Calculated properties

Mg$_{2}$Cu$_{9}$In [R$\bar{3}$m]
functional: r²SCAN
L* value: 87
redness (a*): 4
CIE b*: 7
C* value in CIELAB color space: 9

YRh$_{5}$SnP$_{2}$ [P4/mmm]
functional: r²SCAN
L* value: 85
redness (a*): -3
CIE b*: 11
C* value in CIELAB color space: 11

CaIrSi2 [Cmcm]
functional: r²SCAN
L* value: 71
redness (a*): 6
CIE b*: 3
C* value in CIELAB color space: 7

NiPd$_{3}$Zn$_{4}$ [I4/mmm]
functional: r²SCAN
L* value: 80
redness (a*): -1
CIE b*: 6
C* value in CIELAB color space: 6

Mg$_{5}$Au$_{2}$In$_{2}$ [Cmce]
functional: r²SCAN
L* value: 93
redness (a*): 0.00
CIE b*: 0.00
C* value in CIELAB color space: 0.00

YMgIn [P$\bar{6}$2m]
functional: r²SCAN
L* value: 82
redness (a*): -4
CIE b*: 5
C* value in CIELAB color space: 6

YPd$_{4}$Si$_{2}$ [P4$_{2}$/mnm]
functional: r²SCAN
L* value: 79
redness (a*): 3
CIE b*: 6
C* value in CIELAB color space: 7

Zr$_{3}$Ir$_{2}$PdZn$_{2}$Al [Amm2]
functional: r²SCAN
L* value: 79
redness (a*): -3
CIE b*: 1
C* value in CIELAB color space: 3

Hf$_{5}$Rh$_{6}$In [Immm]
functional: r²SCAN
L* value: 70
redness (a*): 5
CIE b*: 4
C* value in CIELAB color space: 6

HfPd$_{9}$Al$_{2}$ [P4/mmm]
functional: r²SCAN
L* value: 82
redness (a*): -3
CIE b*: -3
C* value in CIELAB color space: 4

Mg$_{14}$ZnSn [P$\bar{6}$m2]
functional: r²SCAN
L* value: 95
redness (a*): 0.00
CIE b*: 0.00
C* value in CIELAB color space: 0.00

InGaBi [I4mm]
functional: r2SCAN+rVV10
L* value: 93
redness (a*): -1
CIE b*: -2
C* value in CIELAB color space: 2

Ni$_{2}$TaGa [P6$_{3}$/mmc]
functional: r²SCAN
L* value: 78
redness (a*): -6
CIE b*: 0.00
C* value in CIELAB color space: 6

BaAuGa$_{3}$ [Cmcm]
functional: r²SCAN
L* value: 78
redness (a*): 3
CIE b*: 1
C* value in CIELAB color space: 3

Mg4Pd5Au [P4/mmm]
functional: r²SCAN
L* value: 82
redness (a*): 2
CIE b*: 7
C* value in CIELAB color space: 7

Sr2MgRh2 [Immm]
functional: r²SCAN
L* value: 74
redness (a*): 2
CIE b*: 2
C* value in CIELAB color space: 3